First-principles data

[transition-state theory on rev-vdW-DF2//r²SCAN+rVV10] clean (100) surface of copper, MoCl5 adsorbed on a full inhibitor layer of aniline (bound by aniline → C6H6N* + ½ H2; 3.9 per nm²), 1.01 nm² periodic slab, gas held at 10 Pa (remark: not checked against measurements; it binds more strongly between the inhibitors; rates may be too high at low temperature; the adsorbed precursor is ionized, so this holds only at about one per cell; with estimated vibrations): log10 of the equilibrium fractional coverage by the intact molecule at 400 °C, ignoring reactions = -6.3
[transition-state theory on rev-vdW-DF2//r²SCAN+rVV10] clean (110) surface of tungsten, H2 adsorbed on a full inhibitor layer of methanethiol (bound by MeSH → CH3S* + ½ H2; 8.1 per nm²), 1.48 nm² periodic slab, gas held at 10 Pa (remark: r2SCAN+rVV10 missed its lab check on layers' densities and losses): log10 of the equilibrium fractional coverage by the intact molecule at 250 °C, ignoring reactions = -8.0
[transition-state theory on optB88-vdW//r²SCAN+rVV10] amorphous SiO2 with 4.1 OH per nm², bis(N,N'-diisopropylacetamidinato)cobalt adsorbed, 1.45 nm² cell, gas at 10 Pa (remark: not checked against measurements; one patch of a glass that a learned potential made; the slab has a lower form): log10 of the equilibrium fractional coverage by the intact molecule at 250 °C, ignoring reactions = -0.3
[transition-state theory on optB88-vdW//r²SCAN+rVV10] bare TiN(100), tricarbonyl(trimethylenemethane)ruthenium adsorbed on a full inhibitor layer of butanoic acid (bound by nPrCOOH → C4H7O2* + ½ H2; 5.6 per nm²), 1.78 nm² cell, gas at 10 Pa (remark: not checked against measurements; its electronic state is in doubt; with estimated vibrations): log10 of the equilibrium fractional coverage by the intact molecule at 250 °C, ignoring reactions = -8.6
[transition-state theory on rev-vdW-DF2//r²SCAN+rVV10] amorphous Al2O3 with 7.2 OH per nm², MoCl5 adsorbed on a full inhibitor layer of FC6H4NH2 (bound by FC6H4NH2 + OH* → C6H5NF* + H2O; 3.6 per nm²), less one molecule per cell,, 1.11 nm² cell, gas at 10 Pa (remark: not checked against measurements; one patch of a glass that a learned potential made; the slab has a lower form; with estimated vibrations): log10 of the equilibrium fractional coverage by the intact molecule at 400 °C, ignoring reactions = -9.3
[transition-state theory on rev-vdW-DF2//r²SCAN+rVV10] clean (110) surface of molybdenum, triisobutylaluminium adsorbed on a full inhibitor layer of butanethiol (bound by BuSH → C4H9S* + ½ H2; 5.9 per nm²), less one molecule per cell,, 1.54 nm² periodic slab, gas held at 10 Pa (remark: not checked against measurements; with estimated vibrations): log10 of the equilibrium fractional coverage by the intact molecule at 250 °C, ignoring reactions = -10.1
[transition-state theory on rev-vdW-DF2//r²SCAN+rVV10] (-111) facet of monoclinic HfO2 bearing 2.3 terminal and 2.3 bridging hydroxyl (OH) groups per square nanometer, HfCl4 adsorbed on a full inhibitor layer of aniline (bound by aniline + OH* → C6H6N* + H2O; 4.6 per nm²), less one molecule per cell,, 1.31 nm² periodic slab, gas held at 10 Pa (remark: not checked against measurements; with estimated vibrations): log10 of the equilibrium fractional coverage by the intact molecule at 250 °C, ignoring reactions = -9.9
[transition-state theory on rev-vdW-DF2//r²SCAN+rVV10] clean (0001) surface of ruthenium, HfCl4 adsorbed on a full inhibitor layer of (dimethylamino)dimethyl(octyl)silane (bound by SiMe2(nOct)(NMe2) → SiC12H28N* + ½ H2; 1.9 per nm²), 1.57 nm² periodic slab, gas held at 10 Pa (remark: not checked against measurements; it binds more strongly between the inhibitors; the inhibitors move aside, over an unknown barrier; with estimated vibrations): log10 of the equilibrium fractional coverage by the intact molecule at 250 °C, ignoring reactions = -8.7